With r²SCAN+rVV10, we obtain for the band of the bend of CH bonded to two C and Hf (mixed with the C-C stretch of CH bonded to two C; the 3rd highest in wavenumber of 8 such; one mode per cell) at the reacting site after the step O-H* + Hf(MeCp)2Me(OMe) → O-Hf(MeCp)2(OMe)* + CH4 on hydroxylated α-Al2O3(0001), with 15.3 bridging OH per nm² (1.4 nm² cell) (remark: the product may have lower forms) a fraction of the band's vibrational character from the assigned motion of 43 %.

Calculations on an In atom (bonded to 6 O; 3.95 Å from the defect) at an O vacancy (charge 0; the missing O was bonded to 2 In and 2 Zn; nearest metals Zn at 1.6 Å, Zn at 1.8 Å, In at 1.9 Å, In at 2.8 Å and Zn at 2.9 Å) in amorphous ternary oxide containing indium and zinc in a mole ratio of 1 to 3 with r²SCAN (remark: not checked against measurements; a learned potential made the glass; with the core hole its sign may differ) yield an In 1s BE shift (initial state only) vs. mean In BE of the defect-free film of -0.31 eV and an initial-state In 1s core-level shift (CLS) from the same atom's binding energy in the pristine structure of -0.03 eV.

With rev-vdW-DF2, we obtain for substitutional Ti on the Mo site next to S vacancy in freestanding 2H-MoS2 monolayer (remark: not checked against measurements) a formation energy when neutral (from hcp Ti, bcc Mo and α-S) of 2.36 eV.

Calculations on a perovskite cell of 4 SrTiO3 units with 1 of its strontium atoms replaced by cadmium (sp. gr. P1, zero external stress) with GGA-PBEsol (remark: not checked against measurements) yield a lowest optical phonon frequency at q = 0 (20-atom cell, no non-analytic correction) of 27 cm⁻¹ and a highest optic-mode wavenumber at the Brillouin-zone centre (cell of 20 atoms, LO–TO splitting omitted) of 798 cm⁻¹.

With r²SCAN+rVV10, we obtain for a free-standing HfO2 slab (parent phase: antipolar orthorhombic Pbca, orientation: (010), cation layers: 4) (indices in the a, b, c = 10.0, 5.2, 5.0 Å setting, adsorbate-free) (remark: not checked against measurements; it may have no barrier to the lower form; only metastable) an average Bader charge per cation in cation layer 1 from each surface, both sides averaged of 2.57 e and an average Bader charge per cation in cation layer 2 from each surface, both sides averaged of 2.65 e.

With rev-vdW-DF2 on r²SCAN+rVV10 geometries, we obtain for the reaction Si-Si + HF → Si-F + H-Si of one molecule with one Si-Si bond in amorphous hydrogenated silicon with 10 at.% hydrogen content (simulated as H12Si108) (lowest obtained in a survey of bonds of the same type) (remark: barely checked against measurements; a learned potential made the glass; some cells of the glass have a lower form; probably about 0.2 eV too low, to judge by coupled cluster on molecules) an E_TS (vs. free gas + empty glass) of 0.19 eV.

Calculations on the gas-phase reaction AlMe2(CF3) → AlMe(CF3) + Me with r²SCAN-D4//PBE0-D3(BJ) (remark: not checked against measurements) yield a bond dissociation enthalpy, ΔH_298 of 323.3 kJ/mol.

With HSE06 on r²SCAN geometries, we obtain for ordered Be-for-Ga substitution (1 per 8 Ga sites) in GaN [P63mc] (wurtzite phase, neutral Ga7BeN8 cell with P3m1 symmetry, under uniaxial tensile stress in the [0001] direction) (remark: not checked against measurements; earlier instabilities weren't tested) an ideal tensile strength estimated at the r2SCAN peak strain of 26.6 GPa.

With RPBE//rev-vdW-DF2, we obtain for the reaction Rh(hfac)(CO)2(g) + 7/4 O2(g) → Rh(s) + 5/2 CF2O(g) + 1/2 CO2(g) + 4 CO(g) + HF(g) (hfac: hexafluoroacetylacetonate) (remark: this method missed its lab check, putting depositions too far uphill) an E_elec(products) − E_elec(reactants) of -4.43 eV, a free energy change of the reaction at 200 °C, 1 bar of each gas of -8.74 eV, a free energy change of the reaction at 300 °C, 1 bar of each gas of -9.56 eV and a free energy change of the reaction at 400 °C, 1 bar of each gas of -10.38 eV.

With r²SCAN+rVV10, we obtain for glassy Ge2As3Se5 (remark: a learned potential made the glass) a density of 4.48 g/cm³.

Calculations on the intermediate in the aqueous cleavage of the Si-C bond of Si(OH)3-CH2CH2SiH3 (a cluster model of SiC or SiCO) by OH⁻ (3 further explicit waters, etchant at 1 mol/L, associative path; at this point: adduct) with ωB97M-V/SMD//B3LYP-D4 yield a WBI(Si–C_leaving) of 0.71, an IAO atomic charge at the Si centre of 1.77 e and an IAO atomic charge on the departing C atom of -0.72 e.

Calculations on an H atom (neighbours In at 1.77 Å (which has 5 O), In at 2.03 Å (5 O); nearest O at 2.36 and 2.52 Å) at an O vacancy holding one H (charge -1; as H on metal; the missing O was bonded to 2 In and 1 Ga; nearest metals Ga at 1.7 Å, In at 1.8 Å, In at 2.2 Å, Ga at 3.3 Å and Zn at 3.5 Å) in a-InGaZnO4 model prepared by cooling at 3 K/ps with LAK on r²SCAN geometries (remark: such values missed their lab check, which had only other elements; a learned potential made the glass; it may ionize in a larger cell; metals trap two of the electrons, and in HSE06 such forms are almost never as stable as charge +1) yield a ²H C_Q of 0.060 MHz and a quadrupolar asymmetry of 0.43.

With r²SCAN, we obtain for an O atom (neighbours Ga at 1.83 Å (which has 3 O), Ga at 1.85 Å (4 O), Zn at 1.92 Å (4 O); 2.79 Å from the defect) at an O vacancy (charge +1; the missing O was bonded to 1 Ga and 3 Zn; nearest metals Ga at 1.6 Å, Zn at 2.0 Å, Zn at 2.2 Å, Zn at 2.3 Å and Zn at 3.2 Å) in amorphous ternary oxide containing gallium and zinc in a mole ratio of 1 to 2 (remark: not checked against measurements; a learned potential made the glass; this form is never the stable one in HSE06) a ¹⁷O isotropic hfcc of -63.7 MHz, a ¹⁷O hyperfine tensor eigenvalue closest to zero of -55.6 MHz, an intermediate-magnitude ¹⁷O A-tensor principal component of -56.0 MHz and a ¹⁷O hyperfine principal value (largest in magnitude) of -79.6 MHz.

With r²SCAN+rVV10, we obtain for the reaction RuCp2 → Ru(C5H5)* + C5H5* (RuCp2 = bis(cyclopentadienyl)ruthenium) on amorphous TiO2 with 4.1 OH per 100 Å² of surface (1.46 nm² surface unit cell) (remark: not checked against measurements; one patch of a glass that a learned potential made; the product is barely a minimum) an energy change of reaction from isolated reactants to adsorbed products of 1.20 eV.

Calculations on an overlayer of NH on the Mo/N-terminated (001) surface of β-Mo2N (1.08 nm² surface supercell) with r²SCAN+rVV10//rev-vdW-DF2 (remark: not checked against measurements) yield a mean energy of formation per adsorbate from NH3(g) and H2(g) at 0.9 per nm² of -0.77 eV, a mean energy of formation per adsorbate from NH3(g) and H2(g) at 3.7 per nm² of -0.58 eV, a mean energy of formation per adsorbate from NH3(g) and H2(g) at 5.6 per nm² of -0.32 eV, a mean energy of formation per adsorbate from NH3(g) and H2(g) at 6.5 per nm² of -0.25 eV and a mean energy of formation per adsorbate from NH3(g) and H2(g) at 16.7 per nm² of 0.50 eV.

Calculations on the aqueous equilibrium [TaO(OH)4(H2O)]⁻ + C2H2O4 ⇌ [Ta(C2O4)(OH)4]⁻ + 2 H2O (ligand, in any protonation state: oxalate) with ωB97M-V/SMD//B3LYP-D4 with no outer waters (remark: not checked against measurements, and ωB97M-V/SMD's mean absolute error on binding constants is 8.1 log units) yield a log K at 25 °C of 18.3 and a standard-state reaction Gibbs free energy (25 °C) of -104.4 kJ/mol.